Calculated properties

Within RPBE//rev-vdW-DF2, W(C2H5)F3* dissociation into WF3* and C2H5* on W(110) (remark: this method puts whole depositions too far uphill) is found to have a reaction energy with each species adsorbed separately of -0.44 eV. Within r²SCAN+rVV10, the reaction [C2H2N3]* + MoO2Cl2 → Cl* + [C2H2N3]MoO2Cl at a full inhibitor layer of 1,2,4-triazole (bound by triazole + NH2* → C2H2N3* + NH3; 3.4 per nm²) on a-Si3N4 with 4.3 NH2/nm² and 4.3 NH/nm² (cell footprint 1.16 nm²) (remark: not checked against measurements; its edge-sharing tetrahedra may be unusually reactive; one patch of a glass that a learned potential made; the slab has a lower form) is found to have a reaction energy before product desorption, relative to the separated reactants of -0.68 eV and a reaction energy between isolated reactants and isolated products of 0.40 eV. the reaction H2* + F* → HF* + H* on Si-terminated IrSi(011) (axes b < a < c) was studied in r²SCAN+rVV10//rev-vdW-DF2 (remark: not checked against measurements), where its reaction energy with each species adsorbed separately equals 0.97 eV. SiCl2CH3(a) → SiClCH3(a) + Cl(a) on the Si-terminated (10-12) face of TaSi2 was studied in optB88-vdW//rev-vdW-DF2 (remark: not checked against measurements), where its reaction energy with each species adsorbed separately equals -0.25 eV. Within RPBE//r²SCAN+rVV10, the reaction C2H5S* → C2H5* + S* at a full inhibitor layer of ethanethiol (bound by EtSH → C2H5S* + ½ H2; 5.9 per nm²) on bare molybdenum(110) (cell footprint 1.54 nm²) (remark: r2SCAN+rVV10 missed its lab check on layers' densities and losses; the products may lie far above their lowest places) is found to have a reaction energy to the adsorbed products of 0.74 eV. CNH* → CN* + H* on Rh(111) was studied in optB88-vdW//rev-vdW-DF2 (remark: not checked against measurements), where its reaction energy with each species adsorbed separately equals 0.24 eV. the reaction Cu(acac)2* → Cu(acac)* + acac* on Al-terminated θ-CuAl2(001) precovered with 10.9 O per nm² (1.83 nm² cell, acac: acetylacetonate) was studied in r²SCAN+rVV10//rev-vdW-DF2 (remark: this method puts whole depositions too far uphill; the surface itself rearranges; the layer rearranges into a lower form than its reference; an adsorbed state may be short-lived; it may split as it lands; a bond is so stretched that an adsorbate may be little more than its pieces; the layer rearranges into a higher form than its reference, and a lower one may exist; the layer has a lower arrangement that the search missed), where its reaction energy with each species adsorbed separately equals -1.66 eV. Al(CH3)BrCl(a) → AlBrCl(a) + CH3(a) at the Al-terminated Al3Ti(110) surface was studied in r²SCAN+rVV10//rev-vdW-DF2 (remark: this method puts whole depositions too far uphill), where its reaction energy with each species adsorbed separately equals 0.40 eV.